Computed values

Task: estimate the HSEsol result for the (010) face of ordered Cd$_{0.5}$Zn$_{0.5}$O [Cmc2$_1$, no. 36] (film 19.0 angstroms in thickness) (remark: doubtful: this k-mesh is coarse for a metal).
Answer: ionization energy 6.14 eV